[r2SCAN+rVV10 with HSE06 band edges] monoclinic zinc tungstate (010)/rhombohedral gallium germanium telluride (0001) interface: VBO (film relative to the substrate) = -3.65 eV, CBO (film relative to the substrate) = -0.103 eV